[optPBE-vdW] TiAu4 [I4/m], under biaxial strain of +2% in the (001) plane: energy difference ΔE with respect to the unstrained lattice = 2.563 meV atom⁻¹, mean in-plane stress (negative in compression) = 1.183 GPa
[MEAM (force field)] R-phase NiTi [P-3], +2% biaxial strain in (0001), no Poisson relaxation (remark: doubtful): energy difference ΔE with respect to the unstrained lattice = 10.18 meV atom⁻¹, mean in-plane stress (negative in compression) = 5.788 GPa
[PET-OMat-S (machine-learned potential)] BeHg4Te5 [I-4], under biaxial strain of +0.8% in the (001) plane: energy difference ΔE with respect to the unstrained lattice = 0.525 meV atom⁻¹, mean in-plane stress (negative in compression) = 0.320 GPa
[PBEsol] CsTmS2 [R-3m], under biaxial strain of +1% in the (0001) plane (remark: doubtful: the reference from which the result counts may be unsound): energy difference ΔE with respect to the unstrained lattice = -7.307 meV atom⁻¹
[MACE-MPA-0 (machine-learned potential)] La2IrO5 [I4/m], +1.6% biaxial strain in the (100) plane, other dimensions held: energy difference ΔE with respect to the unstrained lattice = 6.183 meV atom⁻¹, mean in-plane stress (negative in compression) = 3.968 GPa
[MACE-MPA-0+D3(BJ) (machine-learned potential)] Hg3GeO4 [P1], under biaxial strain of +1.5% in the (100) plane: energy difference ΔE with respect to the unstrained lattice = 1.730 meV atom⁻¹, mean in-plane stress (negative in compression) = 1.038 GPa
[LDA] As5P, ultrathin sheet, +3% equibiaxial in-plane strain: energy difference ΔE with respect to the unstrained lattice = 18.05 meV atom⁻¹, mean in-plane 2D stress (positive = tensile) = 2.287 N/m
[r²SCAN+rVV10] ScGe2SbTe5 [P3m1], under biaxial strain of +1% in the (0001) plane: energy difference ΔE with respect to the unstrained lattice = 1.568 meV atom⁻¹, mean in-plane stress (negative in compression) = 0.886 GPa
[PBEsol] WTi3O8 [Immm], under biaxial strain of +2.4% in the (001) plane (remark: doubtful): energy difference ΔE with respect to the unstrained lattice = 20.11 meV atom⁻¹, mean in-plane stress (negative in compression) = 12.49 GPa
[PET-MAD-S 1.6 (machine-learned potential)] V2AlC MAX phase [P63/mmc], -2.4% biaxial strain in the (11-20) plane, other dimensions held: energy difference ΔE with respect to the unstrained lattice = 18.32 meV atom⁻¹, mean in-plane stress (negative in compression) = -10.91 GPa
[PBEsol] La2Y3LuO9 [P3m1], under biaxial strain of -1.6% in the (10-10) plane: energy difference ΔE with respect to the unstrained lattice = 2.455 meV atom⁻¹, mean in-plane stress (negative in compression) = -1.681 GPa
[rSCAN] HfTiGe2O8 [I-4], +0.8% biaxial strain in the (001) plane: energy difference ΔE with respect to the unstrained lattice = 1.885 meV atom⁻¹, mean in-plane stress (negative in compression) = 4.107 GPa